First-principles data

TaNO (I4$_{1}$md, #109), (001) in-plane biaxial strain of +1.5%, no out-of-plane cell relaxation; HSE06; calculated band gap 2.54 eV [measured: unstrained TaNO (P21/c): band gap 2.5 eV (approximate value)]
ordered Cd$_{0.5}$Hg$_{0.25}$Zn$_{0.25}$S (R3m, #160); PET-OMat-S (machine-learned potential); elastic constant C44 16.77 GPa; Poisson's ratio (Hill average) 0.343; longitudinal speed of sound in a polycrystal 3.924 km/s; transverse speed of sound in a polycrystal 1.919 km/s; elastic Debye temperature 220.1 K
PtNi$_{3}$O$_{6}$ (R3, #146), (0001) in-plane biaxial strain of +3%, no out-of-plane cell relaxation; r2SCAN; lowest optical phonon at the zone centre (negative if imaginary) 161.7 cm⁻¹
TaW$_{2}$B$_{6}$ (R$\bar{3}$m, #166), under uniaxial strain of -1.5% in the [11$\bar{2}$0] direction; r2SCAN; lattice constant a 5.281 Å; lattice constant c 9.963 Å; density 12.81 g/cm³; mean distance to the nearest neighbour 1.930 Å; shortest distance from W to its first shell of neighbours 2.316 Å; longest distance from W to its first shell of neighbours 2.508 Å
YRh$_{2}$NiB (P4/mmm, #123); r2SCAN+SOC; density of states within about 0.2 eV of the Fermi level 0.062 states/eV per atom
ordered Cd$_{0.25}$Hg$_{0.75}$Se$_{0.25}$Te$_{0.75}$ (R3m, #160); Stillinger-Weber (force field); shear modulus (Hill average) 16.81 GPa; Young's modulus (Hill average) 44.79 GPa; elastic constant C11 69.06 GPa; elastic constant C12 33.94 GPa; elastic constant C13 30.96 GPa; elastic constant C33 71.27 GPa
Bi$_{2}$TeO$_{6}$ (Ccce, #68); r2SCAN; formation energy -1.16 eV/atom
PtPdIn (C2/m, #12); r2SCAN+SOC; density of states within about 0.2 eV of the Fermi level 0.326 states/eV per atom